formula  system  method  remark  result
amorphous SiO2 with 4.1 OH per 100 Å² of surface  Mo(CO)6 adsorbed on a full inhibitor layer of acetic acid (bound by AcOH + OH* → C2H3O2* + H2O; 3.4 per nm²), supercell area of 1.45 nm²  transition-state theory on ωB97M-V//r²SCAN+rVV10  not checked against measurements; one patch of a glass that a learned potential made; the slab has a lower form; with estimated vibrations  Arrhenius E_a for molecular desorption at 250 °C 0.64 eV; log10 k_des (k_des in s⁻¹) for desorption of the intact molecule at 150 °C 8.8; log10 k_des (k_des in s⁻¹) for desorption of the intact molecule at 250 °C 10.3; log10 k_des (k_des in s⁻¹) for desorption of the intact molecule at 350 °C 11.3
clean (111) facet of Cu  methoxo(methyl)bis(methylcyclopentadienyl)hafnium adsorbed on a full inhibitor layer of acetylacetone (enol) (bound by Hacac → C5H7O2* + ½ H2; 2.7 per nm²), less one molecule per cell,, supercell area of 1.48 nm²  transition-state theory on optB88-vdW//r²SCAN+rVV10  not checked against measurements; with estimated vibrations  Arrhenius E_a for molecular desorption at 250 °C 1.22 eV; log10 k_des (k_des in s⁻¹) for desorption of the intact molecule at 150 °C 4.2; log10 k_des (k_des in s⁻¹) for desorption of the intact molecule at 250 °C 7.0; log10 k_des (k_des in s⁻¹) for desorption of the intact molecule at 350 °C 8.8
amorphous HfO2 with 6.7 OH per 100 Å² of surface  PH3 adsorbed, supercell area of 1.19 nm²  transition-state theory on HSE06-D3(BJ)//r²SCAN+rVV10  not checked against measurements; one patch of a glass that a learned potential made  Arrhenius E_a for molecular desorption at 250 °C 0.58 eV; log10 k_des (k_des in s⁻¹) for desorption of the intact molecule at 150 °C 7.9; log10 k_des (k_des in s⁻¹) for desorption of the intact molecule at 250 °C 9.3; log10 k_des (k_des in s⁻¹) for desorption of the intact molecule at 350 °C 10.2; log10 k_des (k_des in s⁻¹) for desorption of the intact molecule at 450 °C 10.8
clean (110) facet of W  tetrakis(dimethylamido)zirconium adsorbed on a full inhibitor layer of aniline (bound by aniline → C6H6N* + ½ H2; 2.0 per nm²), supercell area of 1.48 nm²  transition-state theory on rev-vdW-DF2//r²SCAN+rVV10  not checked against measurements; its electronic state is in doubt; with estimated vibrations  Arrhenius E_a for molecular desorption at 250 °C 0.74 eV; log10 k_des (k_des in s⁻¹) for desorption of the intact molecule at 150 °C 10.1; log10 k_des (k_des in s⁻¹) for desorption of the intact molecule at 250 °C 11.8; log10 k_des (k_des in s⁻¹) for desorption of the intact molecule at 350 °C 13.0
a-Si3N4 with an areal density of 4.3 per nm² for NH2 and 4.3 per nm² for NH  Mo(CO)6 adsorbed on a full inhibitor layer of hexafluoroacetylacetone (enol) (bound by Hhfac + NH2* → C5HO2F6* + NH3; 1.7 per nm²), supercell area of 1.16 nm²  transition-state theory on ωB97M-V//r²SCAN+rVV10  not checked against measurements; one patch of a glass that a learned potential made; the slab has a lower form; with estimated vibrations  Arrhenius E_a for molecular desorption at 250 °C 0.38 eV; log10 k_des (k_des in s⁻¹) for desorption of the intact molecule at 150 °C 11.8; log10 k_des (k_des in s⁻¹) for desorption of the intact molecule at 250 °C 12.7
clean (0001) facet of Ru  1,2-ethanedithiol adsorbed, supercell area of 1.01 nm²  transition-state theory on optB88-vdW//r²SCAN+rVV10  not checked against measurements  Arrhenius E_a for molecular desorption at 250 °C 2.29 eV; log10 k_des (k_des in s⁻¹) for desorption of the intact molecule at 150 °C -8.1; log10 k_des (k_des in s⁻¹) for desorption of the intact molecule at 250 °C -2.9; log10 k_des (k_des in s⁻¹) for desorption of the intact molecule at 350 °C 0.7; log10 k_des (k_des in s⁻¹) for desorption of the intact molecule at 450 °C 3.2
amorphous Al2O3 with 7.2 OH per 100 Å² of surface  MoO2Cl2 adsorbed on a full inhibitor layer of (dimethylamino)trimethylsilane (bound by SiMe3(NMe2) + H* → SiC3H9* + C2H7N; 2.7 per nm²), less one molecule per cell,, supercell area of 1.11 nm²  transition-state theory on HSE06-D3(BJ)//r²SCAN+rVV10  not checked against measurements; one patch of a glass that a learned potential made; the slab has a lower form; with estimated vibrations  Arrhenius E_a for molecular desorption at 400 °C 1.58 eV; log10 k_des (k_des in s⁻¹) for desorption of the intact molecule at 250 °C 2.1; log10 k_des (k_des in s⁻¹) for desorption of the intact molecule at 400 °C 5.5; log10 k_des (k_des in s⁻¹) for desorption of the intact molecule at 550 °C 7.7
clean (110) facet of Mo  MoCl5 adsorbed on a full inhibitor layer of 3-hexyne (bound by hexyne → C6H9* + ½ H2; 3.3 per nm²), less one molecule per cell,, supercell area of 1.54 nm²  transition-state theory on r²SCAN+rVV10  not checked against measurements; with estimated vibrations  Arrhenius E_a for molecular desorption at 400 °C 4.93 eV; log10 of the pre-exponential factor for molecular desorption in s⁻¹ at 400 °C 18.1; log10 k_des (k_des in s⁻¹) for desorption of the intact molecule at 250 °C -29.5; log10 k_des (k_des in s⁻¹) for desorption of the intact molecule at 400 °C -18.9; log10 k_des (k_des in s⁻¹) for desorption of the intact molecule at 550 °C -12.2
clean (100)-oriented TiN surface  MoO2Cl2 adsorbed on a full inhibitor layer of hexamethyldisilazane (bound by SiMe3(NHSiMe3) → Si2C6H18N* + ½ H2; 1.7 per nm²), less one molecule per cell,, supercell area of 1.78 nm²  transition-state theory on r²SCAN+rVV10  not checked against measurements; its electronic state is in doubt; with estimated vibrations  Arrhenius E_a for molecular desorption at 400 °C 4.95 eV; log10 of the pre-exponential factor for molecular desorption in s⁻¹ at 400 °C 19.1; log10 k_des (k_des in s⁻¹) for desorption of the intact molecule at 250 °C -28.6; log10 k_des (k_des in s⁻¹) for desorption of the intact molecule at 400 °C -17.9; log10 k_des (k_des in s⁻¹) for desorption of the intact molecule at 550 °C -11.2
a-WO3 with 4.1 OH/nm² (W native oxide model)  tetrakis(dimethylamido)hafnium adsorbed on a full inhibitor layer of acetic acid (bound by AcOH + OH* → C2H3O2* + H2O; 3.4 per nm²), supercell area of 1.46 nm²  transition-state theory on HSE06-D3(BJ)//r²SCAN+rVV10  not checked against measurements; its electronic state is in doubt; may be too low, as electrons probably enter the slab's coarsely sampled conduction band; one patch of a glass that a learned potential made; with estimated vibrations  Arrhenius E_a for molecular desorption at 250 °C 1.00 eV; log10 k_des (k_des in s⁻¹) for desorption of the intact molecule at 150 °C 10.7; log10 k_des (k_des in s⁻¹) for desorption of the intact molecule at 250 °C 12.9
amorphous TiO2 with 4.1 OH per nm²  MoCl5 adsorbed on a full inhibitor layer of (dimethylamino)trimethylsilane (bound by SiMe3(NMe2) + H* → SiC3H9* + C2H7N; 3.4 per nm²), less one molecule per cell,, 1.46 nm² cell  transition-state theory on optB88-vdW//r²SCAN+rVV10  not checked against measurements; one patch of a glass that a learned potential made; with estimated vibrations  Arrhenius E_a for molecular desorption at 400 °C 0.94 eV; log10 k_des (k_des in s⁻¹) for desorption of the intact molecule at 250 °C 9.5; log10 k_des (k_des in s⁻¹) for desorption of the intact molecule at 400 °C 11.5; log10 k_des (k_des in s⁻¹) for desorption of the intact molecule at 550 °C 12.8